DFT results

At the ωB97X-D3(BJ) level, the reactant complex of the gas-phase abstraction RhCl(PF3)2 + SiH3 → Rh(PF3)2 + SiH3Cl (doublet) shows a Rh–Cl distance (bond broken in the reaction) of 2.28 Å, a Mayer bond order of the reaction's scissile Rh–Cl bond of 0.94, a d(Si–Cl) for the bond formed by the reaction of 3.10 Å and a silicon-chlorine bond order from Mayer analysis for the bond that the reaction forms of 0.07.
At the ωB97X-D3(BJ) level, an intermediate complex in the ligand exchange RhCl(PF3)2 + SiH2Cl2 → RhH(PF3)2 + SiHCl3 in the gas phase (singlet, whose only reacting bonds are the old Rh-Cl and the new Rh-H) shows a Rh–Cl distance (bond broken in the reaction) of 2.30 Å, a Mayer bond order of the reaction's scissile Rh–Cl bond of 0.87, a Si–H distance (bond broken in the reaction) of 2.11 Å, a Mayer bond order of the reaction's scissile Si–H bond of 0.19, a d(Rh–H) for the bond formed by the reaction of 1.59 Å and a rhodium-hydrogen bond order from Mayer analysis for the bond that the reaction forms of 0.74.
At the ωB97X-D3(BJ) level, the transition state of the gas-phase abstraction RhCl(PF3)2 + CH3 → Rh(PF3)2 + CH3Cl (doublet path) shows a breaking Rh–Cl bond length of 2.35 Å, a Mayer bond order (MBO) of the Rh–Cl bond being broken of 0.55, a r(C–Cl) for the bond being formed of 2.08 Å and a Mayer's bond order for the nascent carbon-chlorine bond of 0.60.
At the ωB97X-D3(BJ) level, the abstraction transition state of RhCl3(g) + H(g) → RhCl2(g) + HCl(g) (quartet path) shows a breaking Rh–Cl bond length of 2.29 Å, a Mayer bond order (MBO) of the Rh–Cl bond being broken of 0.88, a r(H–Cl) for the bond being formed of 1.98 Å and a Mayer's bond order for the nascent hydrogen-chlorine bond of 0.19.